1. PtGaGe (F-43m, #216): HSE06 hybrid DFT cell volume per atom 17.7 Å3/atom
2. CdAlSbSe (R3m), -2% biaxial strain in the (0001) plane: r2SCAN meta-GGA cell volume per atom 28.2 Å3/atom
3. GaAl2N3 (Immm), -0.75% biaxial strain in the (010) plane: DFT (PBEsol) cell volume per atom 8.6 Å3/atom
4. ordered Mg0.5Zn0.5Se (P-4m2, #115), (001)-plane biaxial strain: +2.25%: DFT (PBEsol) cell volume per atom 24.5 Å3/atom
5. MgCu2S2 (P-3m1, #164): HSE06 hybrid DFT cell volume per atom 15.7 Å3/atom
6. ScTiCu4GeAl (P4/mmm, #123): DFT (PBEsol) cell volume per atom 13.7 Å3/atom
7. Al3GaTe2SeS (Cm): r2SCAN+D3(BJ) cell volume per atom 27.6 Å3/atom
8. ε-FeSi, (001)-plane biaxial strain: +1%: PET-MAD-S 1.6 (machine-learned potential) cell volume per atom 10.8 Å3/atom